Calculated properties

At the ωB97X-D3(BJ) level, the gas-phase oxidative addition CuCp + SiH2Cl2 → CuH(SiHCl2)Cp shows a Cu Hirshfeld charge (first reactant) of 0.42 e, a reacting Si-H bond distance in reactant 2 of 1.47 Å, a Mayer bond order of the second reactant's reacting silicon–hydrogen bond of 0.94 and a q(Si) (Hirshfeld, second reactant) of 0.35 e. At the ωB97X-D3(BJ) level, NH₃ oxidative addition at the (acac)Cu fragment to form (acac)CuH(NH₂) in the gas phase (acac: acetylacetonate) shows a Cu Hirshfeld charge (first reactant) of 0.41 e, a reacting N-H bond distance in reactant 2 of 1.01 Å, a Mayer bond order of the second reactant's reacting nitrogen–hydrogen bond of 1.00 and a q(N) (Hirshfeld, second reactant) of -0.33 e.